Simulation summary

With RPBE on rescaled r2SCAN geometries, we obtain for mode I cleavage on (100) in iridium oxide (IrO2) [P4_2/mnm] (rutile structure, cleaved between atomic layers 0.53 Å apart, both surfaces O-terminated) (remark: not checked against measurements; may be of another magnetic state) a relaxed W_sep (1×1 cell, total for the two surfaces) of 3.20 J/m^2, an unrelaxed work of separation (both surfaces combined) of 3.60 J/m^2 and an ideal cleavage strength (rigid separation, estimated at the opening where the r2SCAN stress peaks) of 33.5 GPa.